First-principles data

1. As1 Ca1 O6 P1 (space group P-6c2): DD-r2SCANH with spin-orbit coupling smallest vertical gap relative to the band gap E_g, both from DD-r2SCANH 0.22 eV
2. Ba(BrO3)2·H2O (space group Cc): DD-r2SCANH with spin-orbit coupling smallest vertical gap relative to the band gap E_g, both from DD-r2SCANH 0.05 eV
3. B1 magnesium sulphide: DD-r2SCANH smallest vertical gap relative to the band gap E_g, both from DD-r2SCANH 1.19 eV
4. As1 Cs1 Mo1 O8 Ti1 (space group P3): DD-r2SCANH with spin-orbit coupling smallest vertical gap relative to the band gap E_g, both from DD-r2SCANH 0.00 eV
5. Ga1 Li1 O6 Ti2 (space group Cm): DD-r2SCANH with spin-orbit coupling smallest vertical gap relative to the band gap E_g, both from DD-r2SCANH 0.00 eV
6. zircon-type ScPO4 (space group I41/amd): DD-r2SCANH smallest vertical gap relative to the band gap E_g, both from DD-r2SCANH 0.29 eV
7. Sc2TeO6 (space group P42/mnm): DD-r2SCANH with spin-orbit coupling smallest vertical gap relative to the band gap E_g, both from DD-r2SCANH 0.00 eV
8. mercuric fluorosilicate (HgSiF6) (space group R-3): DD-r2SCANH with spin-orbit coupling smallest vertical gap relative to the band gap E_g, both from DD-r2SCANH 0.23 eV
9. Al2 Mg1 P4 Si1 (space group Cm): DD-r2SCANH smallest vertical gap relative to the band gap E_g, both from DD-r2SCANH 0.22 eV
10. LuHfPO2 (space group P3m1): DD-r2SCANH with spin-orbit coupling smallest vertical gap relative to the band gap E_g, both from DD-r2SCANH 0.43 eV
11. GaBF4 (space group I-42m): DD-r2SCANH with spin-orbit coupling smallest vertical gap relative to the band gap E_g, both from DD-r2SCANH 0.21 eV
12. La1 O4 Y1 (space group Cm): DD-r2SCANH with spin-orbit coupling smallest vertical gap relative to the band gap E_g, both from DD-r2SCANH 0.03 eV
13. Cd2 Mg1 P2 (space group P-3m1): DD-r2SCANH with spin-orbit coupling smallest vertical gap relative to the band gap E_g, both from DD-r2SCANH 0.31 eV
14. Zr3SiO8 (space group I-42m): DD-r2SCANH with spin-orbit coupling smallest vertical gap relative to the band gap E_g, both from DD-r2SCANH 0.19 eV
15. lanthanum metaborate (LaB3O6) (space group Pca2_1): DD-r2SCANH with spin-orbit coupling smallest vertical gap relative to the band gap E_g, both from DD-r2SCANH 0.00 eV
16. BeWO4 (space group F-43m): DD-r2SCANH with spin-orbit coupling smallest vertical gap relative to the band gap E_g, both from DD-r2SCANH 0.32 eV
17. Nb2MoO8 (space group P21/c): DD-r2SCANH with spin-orbit coupling smallest vertical gap relative to the band gap E_g, both from DD-r2SCANH 0.00 eV
18. Al2 La1 N3 (space group Cmc2_1): DD-r2SCANH with spin-orbit coupling smallest vertical gap relative to the band gap E_g, both from DD-r2SCANH 0.16 eV
19. Cu1 In1 Mg2 Te4 (space group I-42m): DD-r2SCANH with spin-orbit coupling smallest vertical gap relative to the band gap E_g, both from DD-r2SCANH 0.00 eV
20. ordered Mg0.75Zn0.25S (space group P-43m): DD-r2SCANH with spin-orbit coupling smallest vertical gap relative to the band gap E_g, both from DD-r2SCANH 0.00 eV
21. Ga2 Ge1 P4 Zn1 (space group I-42m): DD-r2SCANH with spin-orbit coupling smallest vertical gap relative to the band gap E_g, both from DD-r2SCANH 0.16 eV
22. Mg2SeS (space group R-3m): DD-r2SCANH with spin-orbit coupling smallest vertical gap relative to the band gap E_g, both from DD-r2SCANH 0.91 eV
23. C3 Ca2 Mg1 O9 (space group Cc): DD-r2SCANH smallest vertical gap relative to the band gap E_g, both from DD-r2SCANH 0.01 eV
24. RbBaP (space group Pbcn): DD-r2SCANH with spin-orbit coupling smallest vertical gap relative to the band gap E_g, both from DD-r2SCANH 0.07 eV
25. O13 Pt4 Y4 (space group Imm2): DD-r2SCANH with spin-orbit coupling smallest vertical gap relative to the band gap E_g, both from DD-r2SCANH 0.03 eV
26. Y2W3O12 (space group C2/c): DD-r2SCANH with spin-orbit coupling smallest vertical gap relative to the band gap E_g, both from DD-r2SCANH 0.09 eV
27. caesium niobate (CsNbO3) (space group P2_1/c): DD-r2SCANH with spin-orbit coupling smallest vertical gap relative to the band gap E_g, both from DD-r2SCANH 0.04 eV
28. PbBrF (space group Pnma): DD-r2SCANH with spin-orbit coupling smallest vertical gap relative to the band gap E_g, both from DD-r2SCANH 0.18 eV
29. B2 Mg1 O6 Si1 (space group R-3): DD-r2SCANH smallest vertical gap relative to the band gap E_g, both from DD-r2SCANH 0.26 eV
30. MgIn3SnP5 (space group P1): DD-r2SCANH with spin-orbit coupling smallest vertical gap relative to the band gap E_g, both from DD-r2SCANH 0.00 eV
31. In2 P12 Zn15 (space group C2/c): DD-r2SCANH with spin-orbit coupling smallest vertical gap relative to the band gap E_g, both from DD-r2SCANH 0.00 eV
32. Ru1 Se1 Si1 (space group Pmn2_1): DD-r2SCANH with spin-orbit coupling smallest vertical gap relative to the band gap E_g, both from DD-r2SCANH 0.26 eV